Simulation summary

With r2SCAN, we obtain for VCrGeC in P-3m1 an enthalpy of formation of -0.30 eV atom⁻¹.
Calculations on the H_i defect in stannite-type Cu2HgSnTe4 with a hydrogen-like model (on r2SCAN's band mass) (remark: a hydrogen-like estimate) yield a HSE06 donor charge transition level below the conduction band minimum of 0.01 eV and a deepest defect level from the nearest band edge (HSE06) of 0.01 eV.
Calculations on CdSnTeO$_6$ in P312, trigonal with HSE06 yield a magnetization M of 0.00 μB per atom.
Calculations on zinc-blende CdSe with the study of doping limits (r2SCAN+rVV10, against HSE06's band edges) yield an n-type pinning energy below the CBM of -0.88 eV, a p-type pinning energy relative to the VBM of -0.19 eV and a lower of the n-type and p-type doping limits of -0.88 eV.